SiH3 adsorbed on Ru/Si-terminated CsCl-type RuSi(110) precovered with 12.3 O per nm², 0.97 nm² cell
functional: rev-vdW-DF2
remark: the surface itself rearranges; the layer rearranges into a lower form than its reference; the search may have missed a lower arrangement of the layer; may include a further rebuilding of the surface
shortest bond from adsorbate Si to surface Ru: 2.54 Å
Si-H bond length within the adsorbate: 1.50 Å